Simulation summary

Mn at the Σ11 (113)[1-10] symmetric tilt grain boundary in bcc Mo, substituting for Mo, 1.01 solute atoms per nm²; DFT-PBEsol (remark: the functionals differ on the solute's moment); magnetic moment of the Mn solute: 0.00 μB